r²SCAN+rVV10 gives Ni2Si(001) [Pnma] on Ca4Bi2O(001) [I4/mmm], fit 2 (remark: this method failed a lab check: work of separation) a work of separation of 1.64 J/m². r2SCAN meta-GGA gives the (101) facet of orthorhombic iron disilicide (without spin polarization) a surface energy of 1.9 J/m2. r²SCAN+rVV10 predicts that ZnCO3(10-14) [R-3c] on TiO2(100) [P42/mnm] has a work of separation of 0.720 J/m², a shortest distance across of 1.99 Å and an interface dipole of -0.283 eV. r²SCAN+rVV10 with HSE06 band edges predicts that Mo0.75W0.25S2 on PtSe2 has an electron barrier from the lower sheet into the upper of 0.0701 eV.